AgRa2ReS4O2 (space group I4/mmm) by PET-MAD-S 1.6 (machine-learned potential) => volume 22.5 Å³/atom